Relaxed structures from a DFT study of B on Si's site at the C core of the basal 90° Shockley partial in SiC (P63mc)

They can include metastable forms and reference structures, such as a clean host or a free molecule. Learned potentials proposed many of the starting structures, and made any amorphous part.

The defect in the dipole's cell (BC448Si447, charge -1), relaxed in r2SCAN:
896
Lattice="19.5304 -20.1947 -1.4829 17.7455 20.1947 1.5496 0 0 12.3107" pbc="T T T"
C 7.013 -2.976 -0.082
Si 5.337 -2.248 -0.103
C 19.106 -17.97 -0.037
Si 20.908 -17.346 -0.036
C 20.986 -15.451 -0.012
C 15.69 -15.425 -0.016
Si 17.465 -14.802 -0.01
Si 22.783 -14.83 -0.005
C 17.5 -12.908 0.012
C 22.816 -12.922 0.021
Si 15.737 -12.276 0.013
Si 21.045 -12.288 0.02
Si 26.396 -12.325 0.046
C 10.429 -10.416 0.024
C 15.736 -10.396 0.033
C 21.052 -10.391 0.04
Si 13.963 -9.777 0.033
Si 19.273 -9.76 0.041
Si 24.622 -9.752 0.049
C 8.648 -7.951 0.006
Si 10.42 -7.353 0.038
C 31.813 -5.317 0.026
Si 6.936 -4.847 -0.031
Si 28.179 -4.577 0.036
C 33.737 -2.812 -0.009
C 28.169 -2.602 0.001
Si 31.969 -2.15 -0.025
C 26.401 -10.4 0.051
C 13.94 -7.899 0.052
C 19.25 -7.863 0.061
C 24.616 -7.832 0.065
C 29.973 -7.826 0.051
Si 15.695 -7.256 0.061
Si 21.022 -7.231 0.067
Si 26.4 -7.18 0.066
C 10.412 -5.506 0.063
C 15.642 -5.374 0.087
C 20.967 -5.339 0.089
C 26.383 -5.257 0.081
Si 12.137 -4.813 0.087
Si 17.389 -4.726 0.092
Si 22.736 -4.694 0.096
C 12.083 -2.93 0.135
C 17.274 -2.834 0.117
C 22.619 -2.799 0.126
Si 15.476 -2.215 0.128
Si 20.79 -2.187 0.121
Si 26.224 -2.076 0.132
C 20.573 -0.304 0.14
Si 18.765 0.323 0.131
Si 10.322 -2.392 0.163
C 15.249 -0.332 0.155
Si 13.413 0.284 0.207
Si 24.045 0.369 0.196
C 25.84 -0.22 0.301
C 9.9 -0.558 0.462
C 8.315 -0.553 1.102
C 29.622 -0.195 1.302
C 4.44 -2.873 1.448
Si 7.893 -2.379 1.445
Si 2.718 -2.211 1.45
C 2.936 -0.317 1.41
Si 4.771 0.298 1.368
Si 31.413 0.385 1.423
C 4.951 2.185 1.431
Si 18.249 -17.333 1.504
C 23.661 -15.472 1.529
C 18.33 -15.441 1.525
Si 14.834 -14.777 1.527
Si 20.114 -14.813 1.53
C 14.857 -12.894 1.549
Si 7.767 -7.347 1.539
C 7.78 -5.493 1.522
C 31 -2.759 1.528
Si 34.672 -2.185 1.523
Si 29.209 -2.052 1.499
C 34.882 -0.292 1.486
Si 36.688 0.333 1.498
C 31.587 2.274 1.497
Si 6.815 2.763 1.463
Si 33.363 2.881 1.51
Si 28.166 3.02 1.525
C 6.824 4.675 1.493
C 28.179 4.868 1.54
Si 29.949 5.451 1.538
Si 10.429 10.434 1.544
C 15.801 12.309 1.529
C 21.101 12.284 1.534
Si 17.585 12.931 1.527
Si 22.872 12.89 1.535
Si 12.242 12.972 1.528
C 17.646 14.824 1.505
C 22.91 14.765 1.511
Si 14.1 15.484 1.502
Si 19.437 15.453 1.5
C 19.557 17.35 1.468
Si 17.814 17.996 1.468
C 20.152 -12.913 1.554
C 25.489 -12.949 1.576
Si 13.092 -12.271 1.551
Si 18.385 -12.283 1.555
Si 23.717 -12.299 1.566
C 13.088 -10.405 1.568
C 18.388 -10.394 1.575
C 23.726 -10.391 1.583
Si 11.313 -9.805 1.566
Si 16.614 -9.764 1.576
Si 21.944 -9.756 1.583
Si 27.293 -9.752 1.593
C 11.301 -7.944 1.577
C 16.587 -7.875 1.597
C 21.928 -7.851 1.602
C 27.296 -7.82 1.601
Si 13.052 -7.295 1.593
Si 18.351 -7.242 1.603
Si 23.707 -7.212 1.607
Si 29.08 -7.174 1.589
C 13.017 -5.423 1.621
C 18.293 -5.355 1.626
C 23.665 -5.311 1.628
C 29.093 -5.236 1.576
Si 9.542 -4.911 1.603
Si 14.748 -4.747 1.631
Si 20.052 -4.713 1.632
Si 30.925 -4.661 1.562
Si 25.445 -4.647 1.631
C 21.247 2.229 1.647
C 26.43 2.389 1.639
Si 17.694 2.837 1.641
Si 22.984 2.876 1.646
C 12.235 4.674 1.604
C 17.612 4.726 1.612
C 22.92 4.76 1.611
Si 8.644 5.252 1.584
Si 14.011 5.327 1.606
Si 19.375 5.364 1.608
Si 24.662 5.431 1.596
C 8.64 7.207 1.559
C 13.991 7.239 1.579
C 19.339 7.258 1.584
C 24.643 7.301 1.578
C 29.954 7.32 1.558
Si 12.199 7.855 1.573
Si 17.556 7.878 1.579
Si 22.868 7.895 1.58
Si 28.18 7.922 1.562
C 12.206 9.775 1.551
C 17.55 9.771 1.557
C 22.856 9.766 1.563
Si 15.775 10.406 1.551
Si 21.089 10.397 1.556
Si 26.397 10.382 1.566
C 9.558 -3.083 1.667
C 14.647 -2.856 1.664
C 19.932 -2.821 1.657
C 25.35 -2.746 1.669
Si 12.86 -2.247 1.685
Si 18.121 -2.2 1.657
Si 23.485 -2.157 1.67
C 17.917 -0.315 1.671
C 23.217 -0.279 1.722
Si 16.099 0.311 1.685
Si 21.415 0.338 1.683
C 10.442 2.135 1.748
C 15.934 2.203 1.652
Si 12.258 2.769 1.669
C 12.564 -0.368 1.769
Si 10.668 0.235 1.918
Si 26.622 0.543 1.883
Si 7.531 0.254 2.753
Si 28.833 0.547 2.805
C 5.634 -0.351 2.875
C 19.106 -17.97 3.041
Si 20.908 -17.346 3.04
Si 6.936 -4.848 3.045
C 7.013 -2.978 2.993
Si 5.341 -2.242 2.973
C 32.239 -0.263 2.976
Si 2.08 0.322 2.957
Si 34.039 0.349 3.02
C 7.781 2.138 2.965
C 2.246 2.213 2.98
C 34.207 2.239 3.046
C 29.009 2.394 3.042
Si 4.069 2.824 2.975
Si 30.768 2.943 3.043
Si 5.941 5.325 3.033
C 14.977 14.841 3.044
C 20.291 14.808 3.044
Si 22.073 15.426 3.042
Si 16.78 15.465 3.039
C 16.897 17.363 3.013
C 20.986 -15.451 3.065
C 15.69 -15.425 3.062
Si 17.465 -14.802 3.067
Si 22.783 -14.83 3.071
C 17.5 -12.908 3.09
C 22.816 -12.922 3.099
Si 15.737 -12.276 3.091
Si 21.045 -12.288 3.097
Si 26.397 -12.326 3.12
C 10.429 -10.416 3.102
C 15.736 -10.396 3.111
C 21.053 -10.391 3.117
C 26.401 -10.401 3.128
Si 13.963 -9.777 3.111
Si 19.273 -9.76 3.118
Si 24.623 -9.752 3.126
C 8.648 -7.951 3.084
C 13.94 -7.899 3.13
C 19.25 -7.863 3.139
C 24.616 -7.832 3.142
C 29.973 -7.826 3.129
Si 10.419 -7.353 3.116
Si 15.695 -7.256 3.139
Si 21.022 -7.231 3.144
Si 26.4 -7.18 3.143
C 10.411 -5.506 3.14
C 31.813 -5.317 3.104
Si 28.179 -4.577 3.113
C 33.737 -2.812 3.068
C 28.169 -2.602 3.078
Si 31.969 -2.15 3.053
B 9.576 2.723 3.103
C 9.535 4.527 3.112
C 14.933 4.711 3.149
C 25.545 4.831 3.136
C 30.813 4.816 3.071
Si 11.293 5.263 3.132
Si 16.704 5.352 3.145
Si 22.028 5.381 3.146
Si 27.3 5.466 3.09
C 11.306 7.209 3.11
C 16.67 7.252 3.121
C 21.995 7.267 3.122
C 27.295 7.326 3.1
Si 9.531 7.855 3.093
Si 14.881 7.87 3.114
Si 20.218 7.883 3.119
Si 25.519 7.913 3.113
C 9.537 9.786 3.082
C 14.882 9.772 3.093
C 20.207 9.767 3.098
C 25.511 9.773 3.106
Si 13.103 10.413 3.086
Si 18.437 10.403 3.092
Si 23.738 10.387 3.099
C 13.127 12.328 3.069
C 18.458 12.299 3.069
C 23.74 12.259 3.079
Si 14.92 12.943 3.065
Si 20.235 12.92 3.068
C 15.642 -5.374 3.164
C 20.967 -5.339 3.166
C 26.383 -5.257 3.158
Si 12.137 -4.813 3.164
Si 17.389 -4.725 3.17
Si 22.736 -4.694 3.173
C 12.081 -2.932 3.212
C 17.274 -2.834 3.194
C 22.619 -2.8 3.204
Si 10.318 -2.398 3.236
Si 15.476 -2.214 3.204
Si 20.79 -2.187 3.198
Si 26.224 -2.076 3.21
C 15.251 -0.332 3.231
C 20.574 -0.303 3.218
Si 18.765 0.323 3.208
C 13.242 2.175 3.2
C 18.602 2.215 3.184
C 23.866 2.26 3.191
Si 15.007 2.818 3.185
Si 20.353 2.851 3.181
Si 25.569 2.97 3.175
C 20.274 4.737 3.152
Si 13.417 0.287 3.276
Si 24.045 0.369 3.274
C 25.84 -0.22 3.379
C 9.888 -0.578 3.531
C 8.309 -0.559 4.182
C 29.622 -0.195 4.38
Si 4.771 0.299 4.437
C 4.44 -2.874 4.524
Si 7.89 -2.385 4.519
Si 2.718 -2.211 4.526
C 2.936 -0.317 4.487
Si 31.413 0.385 4.501
C 4.956 2.185 4.5
Si 6.829 2.762 4.485
C 19.557 17.35 4.546
Si 17.814 17.996 4.546
C 18.009 19.892 4.519
Si 18.249 -17.333 4.582
C 23.662 -15.472 4.606
C 18.33 -15.441 4.603
Si 14.834 -14.777 4.604
Si 20.114 -14.813 4.607
C 14.857 -12.894 4.626
C 20.152 -12.913 4.631
Si 13.092 -12.271 4.628
Si 18.385 -12.283 4.632
Si 23.718 -12.299 4.643
C 13.088 -10.405 4.646
Si 11.313 -9.805 4.644
Si 7.767 -7.348 4.616
C 7.779 -5.494 4.599
Si 30.925 -4.661 4.64
C 31 -2.759 4.606
Si 34.672 -2.185 4.601
Si 29.209 -2.052 4.577
C 34.882 -0.292 4.564
Si 36.688 0.333 4.575
C 10.468 2.119 4.64
C 31.587 2.274 4.574
Si 33.363 2.881 4.587
Si 28.166 3.02 4.602
C 6.827 4.673 4.568
C 28.179 4.868 4.618
Si 8.647 5.246 4.609
Si 29.949 5.451 4.616
C 8.641 7.204 4.625
C 29.954 7.32 4.636
Si 12.199 7.854 4.643
Si 28.18 7.922 4.64
C 12.206 9.775 4.627
C 17.55 9.771 4.635
C 22.856 9.766 4.64
Si 10.429 10.433 4.62
Si 15.775 10.406 4.628
Si 21.088 10.397 4.634
Si 26.397 10.382 4.644
C 15.801 12.309 4.607
C 21.1 12.284 4.611
Si 17.585 12.931 4.604
Si 22.872 12.889 4.613
Si 12.242 12.972 4.605
C 17.646 14.824 4.582
C 22.91 14.764 4.589
Si 14.1 15.484 4.579
Si 19.437 15.453 4.577
C 25.491 -12.948 4.652
C 18.388 -10.394 4.653
C 23.726 -10.391 4.66
Si 16.614 -9.764 4.654
Si 21.944 -9.756 4.66
Si 27.293 -9.752 4.67
C 11.301 -7.944 4.655
C 16.587 -7.875 4.674
C 21.928 -7.851 4.68
C 27.296 -7.82 4.678
Si 13.052 -7.294 4.671
Si 18.351 -7.242 4.681
Si 23.707 -7.211 4.684
Si 29.08 -7.173 4.666
C 13.017 -5.422 4.698
C 18.293 -5.355 4.704
C 23.665 -5.311 4.705
C 29.093 -5.236 4.654
Si 9.542 -4.912 4.681
Si 14.749 -4.748 4.708
Si 20.052 -4.713 4.71
Si 25.445 -4.647 4.708
C 9.556 -3.086 4.745
C 14.648 -2.857 4.74
C 19.932 -2.821 4.734
C 25.35 -2.746 4.746
Si 18.121 -2.2 4.735
Si 23.485 -2.157 4.747
C 17.917 -0.315 4.749
C 15.934 2.203 4.728
C 21.247 2.229 4.725
C 26.43 2.389 4.716
Si 12.262 2.766 4.709
Si 17.694 2.837 4.719
Si 22.984 2.876 4.724
C 12.236 4.672 4.68
C 17.613 4.726 4.69
C 22.92 4.76 4.689
Si 14.011 5.327 4.679
Si 19.376 5.364 4.686
Si 24.662 5.431 4.674
C 13.991 7.238 4.656
C 19.339 7.258 4.661
C 24.643 7.301 4.656
Si 17.556 7.878 4.656
Si 22.868 7.894 4.657
Si 12.861 -2.249 4.759
C 12.569 -0.371 4.839
C 23.217 -0.279 4.799
Si 16.099 0.311 4.761
Si 21.415 0.338 4.761
Si 10.685 0.23 4.947
Si 26.622 0.543 4.961
Si 7.5 0.214 5.823
Si 28.833 0.547 5.883
C 5.622 -0.359 5.952
Si 2.08 0.322 6.033
C 7.689 2.105 6.042
Si 4.072 2.824 6.045
C 19.107 -17.97 6.118
Si 20.909 -17.346 6.116
C 20.987 -15.452 6.142
C 15.69 -15.425 6.139
Si 17.465 -14.802 6.145
Si 22.783 -14.83 6.148
Si 6.936 -4.849 6.123
C 7.012 -2.978 6.072
C 33.737 -2.812 6.146
Si 5.336 -2.249 6.051
Si 31.969 -2.151 6.131
C 32.239 -0.263 6.053
Si 34.039 0.349 6.098
C 2.248 2.213 6.056
C 34.207 2.239 6.124
C 29.009 2.394 6.119
Si 30.768 2.943 6.121
C 30.813 4.816 6.149
Si 5.942 5.326 6.104
C 13.127 12.328 6.146
C 18.458 12.299 6.147
Si 14.92 12.943 6.142
Si 20.235 12.919 6.145
C 14.977 14.841 6.122
C 20.291 14.808 6.121
Si 22.073 15.426 6.118
Si 16.78 15.465 6.117
C 16.897 17.363 6.09
C 17.5 -12.908 6.167
C 22.817 -12.922 6.176
Si 15.737 -12.276 6.169
Si 21.045 -12.288 6.175
Si 26.392 -12.32 6.198
C 10.429 -10.416 6.179
C 15.736 -10.396 6.188
C 21.053 -10.391 6.195
C 26.4 -10.398 6.206
Si 13.963 -9.777 6.189
Si 19.273 -9.76 6.196
Si 24.621 -9.75 6.204
C 8.648 -7.951 6.161
C 13.94 -7.899 6.207
C 19.25 -7.864 6.216
C 24.616 -7.831 6.22
C 29.973 -7.826 6.206
Si 10.42 -7.353 6.194
Si 15.695 -7.257 6.216
Si 21.022 -7.231 6.222
Si 26.4 -7.18 6.221
C 10.412 -5.506 6.218
C 15.643 -5.374 6.242
C 20.967 -5.339 6.244
C 26.383 -5.257 6.236
C 31.813 -5.317 6.181
Si 12.137 -4.813 6.24
Si 17.389 -4.726 6.247
Si 28.179 -4.577 6.191
C 28.169 -2.602 6.156
Si 9.55 2.69 6.164
C 9.529 4.625 6.192
C 14.932 4.71 6.226
C 20.274 4.737 6.229
C 25.545 4.831 6.214
Si 11.317 5.29 6.205
Si 16.704 5.351 6.222
Si 22.028 5.381 6.224
Si 27.3 5.466 6.168
C 11.311 7.218 6.188
C 16.67 7.251 6.198
C 21.995 7.267 6.2
C 27.295 7.326 6.177
Si 9.53 7.853 6.165
Si 14.881 7.87 6.191
Si 20.218 7.883 6.197
Si 25.519 7.913 6.19
C 9.537 9.784 6.159
C 14.882 9.772 6.17
C 20.207 9.767 6.176
C 25.511 9.773 6.184
Si 13.103 10.413 6.163
Si 18.437 10.403 6.17
Si 23.737 10.387 6.177
C 23.74 12.259 6.157
Si 22.736 -4.694 6.251
C 12.081 -2.93 6.288
C 17.274 -2.834 6.272
C 22.619 -2.799 6.281
Si 10.318 -2.393 6.309
Si 15.476 -2.215 6.281
Si 20.79 -2.187 6.276
Si 26.224 -2.076 6.288
C 15.25 -0.332 6.309
C 20.573 -0.304 6.296
Si 13.415 0.284 6.35
Si 18.765 0.323 6.286
C 13.233 2.173 6.271
C 18.602 2.215 6.262
C 23.865 2.26 6.269
Si 15.005 2.817 6.258
Si 20.352 2.851 6.259
Si 25.568 2.97 6.253
Si 24.045 0.369 6.352
C 25.84 -0.22 6.457
C 9.893 -0.564 6.603
C 8.307 -0.555 7.259
C 29.622 -0.195 7.457
Si 4.765 0.294 7.517
C 4.439 -2.875 7.602
Si 7.891 -2.385 7.597
Si 2.717 -2.212 7.604
C 2.933 -0.318 7.565
C 34.882 -0.291 7.642
Si 31.413 0.385 7.578
C 4.943 2.184 7.582
Si 6.788 2.765 7.585
C 6.823 4.675 7.647
C 19.557 17.35 7.623
Si 17.814 17.996 7.623
C 18.01 19.892 7.596
Si 18.25 -17.334 7.659
C 23.66 -15.472 7.684
C 18.33 -15.441 7.68
Si 14.834 -14.777 7.682
Si 20.115 -14.814 7.685
C 14.857 -12.894 7.704
C 20.152 -12.914 7.709
C 25.49 -12.946 7.731
Si 13.092 -12.271 7.706
Si 18.385 -12.283 7.71
Si 23.716 -12.298 7.721
C 13.088 -10.405 7.723
C 18.389 -10.394 7.73
C 23.726 -10.39 7.738
Si 11.313 -9.805 7.722
Si 16.614 -9.764 7.731
Si 21.944 -9.756 7.738
Si 27.292 -9.75 7.749
C 11.301 -7.944 7.733
Si 7.767 -7.347 7.694
Si 13.052 -7.294 7.748
Si 29.08 -7.173 7.744
C 7.78 -5.493 7.677
C 29.093 -5.236 7.731
Si 30.925 -4.661 7.717
C 31 -2.759 7.683
Si 34.672 -2.186 7.678
Si 29.209 -2.052 7.655
Si 36.688 0.333 7.653
C 31.588 2.274 7.652
Si 33.363 2.881 7.665
Si 28.166 3.02 7.68
C 28.179 4.868 7.696
Si 8.631 5.28 7.709
Si 29.949 5.451 7.693
C 8.637 7.217 7.708
C 13.991 7.239 7.734
C 19.338 7.257 7.739
C 24.643 7.301 7.733
C 29.954 7.32 7.714
Si 12.202 7.86 7.723
Si 17.556 7.878 7.734
Si 22.868 7.894 7.735
Si 28.18 7.922 7.718
C 12.206 9.777 7.705
C 17.55 9.771 7.712
C 22.856 9.766 7.718
Si 10.429 10.434 7.697
Si 15.775 10.406 7.705
Si 21.088 10.397 7.711
Si 26.397 10.382 7.721
C 15.8 12.309 7.685
C 21.1 12.283 7.689
Si 17.585 12.931 7.682
Si 22.872 12.889 7.69
Si 12.242 12.972 7.682
C 17.646 14.824 7.66
C 22.909 14.764 7.666
Si 14.1 15.484 7.657
Si 19.437 15.453 7.655
C 16.587 -7.875 7.752
C 21.928 -7.851 7.757
C 27.296 -7.819 7.756
Si 18.351 -7.242 7.758
Si 23.707 -7.211 7.762
C 13.017 -5.422 7.776
C 18.293 -5.355 7.782
C 23.664 -5.311 7.783
Si 9.543 -4.91 7.758
Si 14.75 -4.749 7.785
Si 20.052 -4.713 7.788
Si 25.445 -4.647 7.786
C 9.559 -3.081 7.821
C 14.649 -2.858 7.818
C 19.932 -2.821 7.812
C 25.35 -2.746 7.824
Si 12.864 -2.255 7.837
Si 18.121 -2.2 7.812
Si 23.484 -2.157 7.825
C 17.916 -0.316 7.826
Si 16.098 0.311 7.838
Si 21.415 0.338 7.839
C 10.508 2.088 7.794
C 15.931 2.203 7.805
C 21.246 2.229 7.803
C 26.43 2.389 7.794
Si 12.296 2.768 7.799
Si 17.693 2.837 7.796
Si 22.984 2.876 7.802
C 12.236 4.673 7.759
C 17.612 4.726 7.767
C 22.92 4.76 7.767
Si 14.016 5.329 7.758
Si 19.375 5.364 7.763
Si 24.662 5.431 7.752
C 12.574 -0.376 7.92
C 23.217 -0.279 7.877
Si 10.701 0.194 8.043
Si 26.622 0.543 8.038
Si 7.496 0.211 8.903
C 5.621 -0.359 9.03
Si 28.833 0.547 8.961
Si 5.336 -2.25 9.129
C 32.239 -0.263 9.131
Si 2.078 0.322 9.112
C 7.686 2.106 9.122
C 2.245 2.213 9.135
Si 4.063 2.825 9.129
C 19.107 -17.97 9.196
Si 20.908 -17.346 9.197
C 20.987 -15.452 9.221
C 15.69 -15.425 9.217
Si 17.465 -14.802 9.223
Si 22.782 -14.83 9.228
C 17.5 -12.908 9.245
Si 15.737 -12.276 9.246
C 8.648 -7.95 9.239
Si 6.936 -4.848 9.201
C 7.013 -2.977 9.15
C 33.737 -2.812 9.224
C 28.169 -2.602 9.234
Si 31.969 -2.15 9.208
Si 34.039 0.349 9.175
C 34.208 2.239 9.201
C 29.009 2.394 9.197
Si 30.768 2.943 9.199
C 30.813 4.816 9.226
Si 5.936 5.329 9.187
Si 27.3 5.466 9.246
Si 9.53 7.861 9.248
C 9.537 9.787 9.237
C 14.882 9.772 9.248
Si 13.103 10.414 9.241
Si 18.437 10.403 9.247
C 13.127 12.328 9.224
C 18.458 12.299 9.225
C 23.74 12.26 9.235
Si 14.92 12.943 9.22
Si 20.235 12.919 9.223
C 14.977 14.841 9.199
C 20.29 14.808 9.199
Si 22.072 15.425 9.196
Si 16.78 15.465 9.195
C 16.897 17.363 9.168
C 22.816 -12.922 9.254
Si 21.045 -12.288 9.253
Si 26.391 -12.319 9.278
C 10.428 -10.415 9.257
C 15.736 -10.396 9.266
C 21.052 -10.391 9.273
C 26.399 -10.397 9.284
Si 13.963 -9.777 9.266
Si 19.273 -9.76 9.274
Si 24.621 -9.75 9.282
C 13.94 -7.899 9.285
C 19.25 -7.863 9.294
C 24.615 -7.831 9.298
C 29.973 -7.826 9.284
Si 10.419 -7.352 9.271
Si 15.695 -7.257 9.294
Si 21.022 -7.231 9.3
Si 26.4 -7.18 9.299
C 10.411 -5.505 9.296
C 15.643 -5.374 9.32
C 20.967 -5.339 9.322
C 26.383 -5.256 9.314
C 31.813 -5.317 9.259
Si 12.137 -4.814 9.319
Si 17.39 -4.726 9.325
Si 22.736 -4.694 9.329
Si 28.179 -4.577 9.269
C 17.275 -2.834 9.35
C 18.6 2.215 9.34
C 23.865 2.26 9.347
Si 9.547 2.692 9.294
Si 15.011 2.818 9.341
Si 20.351 2.851 9.337
Si 25.568 2.97 9.331
C 9.528 4.627 9.272
C 14.933 4.71 9.305
C 20.274 4.737 9.307
C 25.545 4.831 9.292
Si 11.319 5.293 9.288
Si 16.705 5.352 9.301
Si 22.028 5.381 9.301
C 11.31 7.22 9.265
C 16.67 7.252 9.276
C 21.995 7.267 9.278
C 27.295 7.326 9.255
Si 14.882 7.871 9.27
Si 20.218 7.883 9.274
Si 25.519 7.913 9.268
C 20.207 9.767 9.254
C 25.511 9.773 9.262
Si 23.738 10.387 9.254
C 12.083 -2.931 9.367
C 22.619 -2.799 9.359
Si 10.32 -2.399 9.391
Si 15.477 -2.216 9.359
Si 20.789 -2.187 9.354
Si 26.224 -2.076 9.366
C 15.251 -0.333 9.387
C 20.573 -0.303 9.373
Si 13.42 0.282 9.433
Si 18.764 0.323 9.364
Si 24.045 0.369 9.43
C 13.24 2.172 9.357
C 25.84 -0.22 9.534
C 9.897 -0.568 9.687
C 8.309 -0.555 10.335
C 29.622 -0.195 10.535
C 2.933 -0.318 10.643
Si 4.764 0.295 10.598
Si 18.249 -17.333 10.737
C 4.439 -2.875 10.681
Si 7.892 -2.385 10.677
Si 2.717 -2.212 10.682
Si 29.209 -2.052 10.732
C 34.882 -0.291 10.719
Si 36.688 0.333 10.731
Si 31.413 0.385 10.656
C 4.942 2.184 10.661
C 31.588 2.274 10.729
Si 6.786 2.767 10.675
Si 33.363 2.881 10.743
C 6.822 4.676 10.726
C 17.646 14.824 10.738
C 22.91 14.764 10.744
Si 14.1 15.484 10.735
Si 19.437 15.453 10.733
C 19.556 17.349 10.701
Si 17.814 17.996 10.701
C 18.009 19.892 10.674
C 23.661 -15.471 10.763
C 18.33 -15.441 10.758
Si 14.834 -14.777 10.76
Si 20.114 -14.813 10.763
C 14.857 -12.894 10.782
C 20.152 -12.913 10.787
C 25.49 -12.947 10.809
Si 13.092 -12.271 10.784
Si 18.385 -12.283 10.788
Si 23.717 -12.298 10.8
C 13.088 -10.405 10.801
C 18.388 -10.394 10.808
C 23.726 -10.39 10.816
Si 11.313 -9.805 10.799
Si 16.614 -9.764 10.809
Si 21.944 -9.756 10.816
Si 27.292 -9.752 10.827
C 11.301 -7.944 10.81
C 16.587 -7.875 10.83
C 21.928 -7.851 10.835
C 27.296 -7.82 10.834
Si 7.767 -7.346 10.772
Si 13.053 -7.295 10.826
Si 18.351 -7.242 10.836
Si 23.707 -7.211 10.84
Si 29.08 -7.173 10.822
C 7.78 -5.492 10.755
C 29.093 -5.236 10.809
Si 9.543 -4.91 10.837
Si 30.925 -4.661 10.795
C 31 -2.759 10.761
Si 34.672 -2.185 10.756
Si 28.166 3.02 10.758
C 12.235 4.673 10.837
C 17.612 4.726 10.845
C 22.92 4.76 10.844
C 28.179 4.868 10.773
Si 8.63 5.282 10.797
Si 14.015 5.329 10.838
Si 19.375 5.364 10.841
Si 24.662 5.431 10.829
Si 29.949 5.451 10.771
C 8.637 7.218 10.787
C 13.991 7.239 10.812
C 19.338 7.257 10.817
C 24.643 7.301 10.811
C 29.954 7.32 10.792
Si 12.201 7.861 10.803
Si 17.556 7.878 10.812
Si 22.868 7.895 10.813
Si 28.18 7.922 10.796
C 12.206 9.777 10.783
C 17.55 9.771 10.79
C 22.856 9.766 10.796
Si 10.429 10.434 10.777
Si 15.775 10.406 10.784
Si 21.088 10.397 10.789
Si 26.397 10.382 10.799
C 15.8 12.309 10.762
C 21.1 12.284 10.767
Si 17.585 12.931 10.76
Si 22.872 12.889 10.768
Si 12.242 12.972 10.761
C 13.018 -5.422 10.854
C 18.293 -5.355 10.86
C 23.664 -5.311 10.861
Si 14.75 -4.749 10.864
Si 20.052 -4.713 10.865
Si 25.445 -4.647 10.864
C 9.559 -3.081 10.903
C 14.65 -2.858 10.896
C 19.931 -2.821 10.89
C 25.35 -2.746 10.902
Si 12.864 -2.255 10.917
Si 18.121 -2.2 10.89
Si 23.484 -2.157 10.903
C 17.916 -0.315 10.905
Si 16.098 0.311 10.918
Si 21.415 0.338 10.916
C 10.506 2.089 10.898
C 15.93 2.203 10.887
C 21.247 2.229 10.88
C 26.43 2.389 10.872
Si 12.295 2.768 10.887
Si 17.692 2.837 10.876
Si 22.984 2.876 10.879
C 12.574 -0.376 10.999
C 23.217 -0.279 10.955
Si 10.7 0.194 11.131
Si 26.622 0.543 11.116
Si 7.498 0.216 11.985
Si 28.833 0.547 12.038
C 5.622 -0.358 12.108
C 32.239 -0.263 12.209
Si 2.08 0.322 12.191
C 7.687 2.108 12.201
C 2.247 2.213 12.214
Si 4.069 2.825 12.213
C 16.897 17.363 12.246
Si 34.039 0.349 12.253
C 34.207 2.239 12.279
C 29.009 2.394 12.275
Si 30.768 2.943 12.276
C 9.527 4.627 12.35
C 30.813 4.816 12.304
Si 5.939 5.327 12.27
Si 27.3 5.466 12.324
C 11.311 7.219 12.342
C 27.295 7.326 12.333
Si 9.529 7.855 12.331
Si 14.881 7.87 12.349
Si 25.519 7.913 12.346
C 9.537 9.785 12.316
C 14.882 9.772 12.326
C 20.207 9.767 12.331
C 25.511 9.773 12.339
Si 13.103 10.413 12.32
Si 18.437 10.403 12.325
Si 23.738 10.387 12.332
C 13.127 12.328 12.302
C 18.458 12.299 12.302
C 23.74 12.26 12.312
Si 14.92 12.943 12.298
Si 20.235 12.919 12.301
C 14.977 14.841 12.277
C 20.291 14.808 12.277
Si 22.072 15.425 12.274
Si 16.78 15.465 12.272
C 13.226 2.173 12.444
C 18.602 2.215 12.418
C 23.865 2.26 12.424
Si 9.546 2.692 12.419
Si 15.002 2.817 12.424
Si 20.352 2.851 12.414
Si 25.568 2.97 12.408
C 14.932 4.71 12.383
C 20.274 4.737 12.385
C 25.545 4.831 12.369
Si 11.316 5.291 12.37
Si 16.703 5.351 12.379
Si 22.028 5.381 12.379
C 16.67 7.251 12.354
C 21.995 7.267 12.355
Si 20.218 7.883 12.352
C 18.01 19.892 13.752
